Nb5S8 (R3m, rhombohedral); PBE; formation energy: -1.14 eV per atom
Bi2Ir (C2/m, monoclinic); r²SCAN; formation energy: -0.01 eV per atom
Ba2GdO6U (Fm-3m, cubic); r²SCAN; formation energy: -3.50 eV per atom
AsMn2NaSe (P4mm, tetragonal); r²SCAN; formation energy: -0.79 eV per atom
LiMgO4Ta (Cmcm, orthorhombic); HSE06; formation energy: -2.71 eV per atom
F8PdTi (Imm2, orthorhombic); PBE; formation energy: -2.25 eV per atom
Tl2HfS3 (P21/m); r²SCAN; formation energy: -1.18 eV per atom
VOIBr6 (P-1); r2SCAN+D4; formation energy: -0.71 eV per atom
CaRu2Si2 (I4/mmm, tetragonal); r²SCAN; formation energy: -0.79 eV per atom
Fe3NiY2 (R-3m, rhombohedral); r²SCAN; formation energy: -0.06 eV per atom
B6La2Pt9 (R-3m, rhombohedral); PBE; formation energy: -0.53 eV per atom
As2BaPd3 (P6/mmm, hexagonal); r²SCAN; formation energy: -0.64 eV per atom
BeRu (Pm-3m, cubic); PBE; formation energy: -0.16 eV per atom
Li2O4SiZn (Pmn21, orthorhombic); PBE; formation energy: -2.29 eV per atom
IrKLa2O6 (P21/c, monoclinic); r²SCAN; formation energy: -2.42 eV per atom
O9Sr4Ta2 (P321, trigonal); HSE06; formation energy: -3.07 eV per atom
As2LaZn2 (P-3m1, trigonal); r²SCAN; formation energy: -0.81 eV per atom
CH4O2Se (P-1); r2SCAN+D4; formation energy: -0.47 eV per atom
CrFeLi2O4 (R-3m, rhombohedral); r2SCAN+U; formation energy: -2.16 eV per atom
Fe6Na3O10 (P1, triclinic); r2SCAN+U; formation energy: -1.70 eV per atom
Sr3IrN (Cmcm), no spin; r²SCAN; formation energy: -0.34 eV per atom
Fe5Te8Tl (P2, monoclinic); r2SCAN+rVV10; formation energy: 0.03 eV per atom
CoF6LiPd (Cmmm, orthorhombic); r²SCAN; formation energy: -2.15 eV per atom
CrTiF5 (C2/c); r2SCAN+U; formation energy: -3.25 eV per atom
N2O6S5 (P1, triclinic); r2SCAN+D4; formation energy: -0.47 eV per atom
LuO3Tm (R-3, rhombohedral); r²SCAN; formation energy: -3.87 eV per atom
O4ThZr (P-4m2, tetragonal); r²SCAN; formation energy: -3.84 eV per atom
AlKNi2O6 (Cm, monoclinic); r2SCAN+rVV10; formation energy: -1.78 eV per atom
Ti2Xe3F14 (P-1); r2SCAN+D4; formation energy: -2.19 eV per atom
LiGaO2 (I-42d); r2SCANh; formation energy: -2.22 eV per atom
CoP6Pd (C2/m, monoclinic); r²SCAN; formation energy: -0.37 eV per atom
Ca3ZnCr8O16 (P-4m2); r2SCAN+U; formation energy: -2.54 eV per atom